Calculated properties

TbCr3(BO3)4 (R32) by r2SCAN+U → formation energy -2.77 eV per atom
Au7Zn3 (C2/m) by DFT (r2SCAN) → formation energy -0.15 eV per atom
La2MgCu (P4/mmm) by DFT (r2SCAN) → formation energy -0.11 eV per atom
LaTcRhSi2 (I-4m2) by DFT (r2SCAN) → formation energy -0.94 eV per atom
ordered Hf0.5Zr0.5Pd (Amm2) by DFT (r2SCAN) → formation energy -0.68 eV per atom
HfZr2Cu4Si4 (Immm) by DFT (r2SCAN) → formation energy -0.58 eV per atom
Pd16B3 (C2/c) by DFT (r2SCAN) → formation energy -0.22 eV per atom
LaBe3P3 (Pnma) by DFT (r2SCAN) → formation energy -0.79 eV per atom